First-principles data

Compound & Space group & System & Theory & Remark & Result & measured \\
\hline
In$_5$GaTe$_2$Se$_4$ & P3m1 & neutral gallium-on-tellurium antisite (site 2 of 2), periodic cell with 36 atoms & PBE+D3(BJ) & - & mean outward relaxation of the nearest neighbours around the defect -0.396 Å; maximum atomic displacement in the host lattice 0.598 Å & - \\
Sn3PbSSe2Te & Pmmm & - & DFT-PBEsol & - & formation energy from the elements -0.42 eV atom⁻¹ & - \\
magnesium mercury zinc telluride MgHgZnTe$_3$ & P3m1 & - & DFT-PBEsol & without LO-TO splitting & highest phonon wavenumber at q = 0 (without LO–TO splitting) 265 1/cm & - \\
hcp elemental cadmium(10$\bar{1}$0) surface & P6$_3$/mmc & film 7.6 angstroms in thickness & DFT-PBEsol & - & mean nearest-neighbor separation 2.933 Å; distance between the top and bottom atomic planes of the slab 5.490 Å; smallest interatomic separation 2.933 Å & - \\
rock-salt lead monoselenide(001) surface & Fm$\bar{3}$m & film 9.3 angstroms in thickness & DFT-PBE & doubtful: it includes the strain energy of another functional's geometry & E$_{surf}$ 0.22 J/m² & - \\
wurtzite cadmium(II) selenide(11$\bar{2}$0) surface & - & film 4.3 angstroms in thickness & HSE06@PBE & - & IP 6.45 eV & CdSe (P63mc): ionisation energy 6.65 eV \\
ordered InP$_{0.5}$Sb$_{0.5}$(11$\bar{2}$0) surface & R3m & film 8.8 angstroms in thickness & DFT-PBEsol & - & electron affinity (EA) 3.93 eV & - \\
indium monoantimonide-I(110) surface & - & film 18.8 angstroms in thickness & PET-OMat-S+D3(BJ) (machine-learned potential) & - & E$_{surf}$ 0.53 J/m² & - \\
beta-gallium monosulfide & P6$_3$/mmc & freestanding sheet, 2 layers thick & PBE+D3(BJ) & - & cleavage energy E$_{cl}$ 0.30 J/m² & - \\
Fe$_2$Co$_3$Ag$_3$ intermetallic & P4mm & - & PET-OMat-S (machine-learned potential) & - & polycrystalline shear modulus in the Voigt-Reuss-Hill approximation 42.74 GPa; polycrystalline Young's modulus (Hill) 114.7 GPa; single-crystal elastic constant C11 159.8 GPa; single-crystal elastic constant C12 98.52 GPa; single-crystal elastic constant C13 107.3 GPa; single-crystal elastic constant C33 142.3 GPa & - \\
magnesium copper chloride Mg$_3$CuCl$_8$ & P2/m & freestanding sheet, 2 layers thick & PBE+D3(BJ) & - & net spin moment 0.08 Bohr magnetons per atom & - \\
ordered Ge$_{0.25}$Si$_{0.75}$(100) surface & Pmn2$_1$ & H-terminated 3.9 Å slab & HSE06@PBE & - & electron affinity (EA) 2.33 eV & - \\
B20 PtAl & P2$_1$3 & zinc incorporated on the aluminum sublattice, 1 out of 16 & DFT-PBE & - & a-axis lattice constant 4.918 Å; avg. dopant–NN distance (7 neighbors) 2.673 Å; relative variation of the volume per atom 0.136 % & - \\
ZnF2 & Pbcn & neutral F vacancy, 24-atom cell & DFT-PBE & - & calculated largest energy gap near the Fermi level 2.579 eV; calculated occupied-unoccupied gap 0.000 eV & undoped ZnF2 (P42/mnm): band gap 7.0 eV \\
PdIn & P4/mmm & neutral In vacancy, under +1% of biaxial strain in the (001) plane, 32-atom cell, In-rich & PET-OMAD-S (machine-learned potential) & - & defect formation enthalpy ΔH$_f$ 1.43 eV & - \\
cadmium scandium indium oxide CdScInO$_4$ & R3m & neutral native scandium interstitial, periodic cell with 28 atoms & DFT-PBE & - & maximum atomic displacement in the host lattice 2.053 Å & - \\